{"formula": "Cu2Au3Ge", "sg": "Cmmm", "xc": "PET-MAD-S 1.6 (machine-learned potential)", "remark": "doubtful: it relaxed to a cell whose proportions differ from the given one's by over 8%", "volume [Å³/atom]": 15.5}
{"formula": "Ag13In3", "sg": "Amm2", "case": "+2% [100] uniaxial strain", "xc": "GGA-PBEsol", "density of states within about 0.4 eV of the Fermi level [states/eV per atom]": 0.289, "energy relative to the unstrained cell [meV/atom]": 1.674, "uniaxial stress, positive in tension [GPa]": 0.957}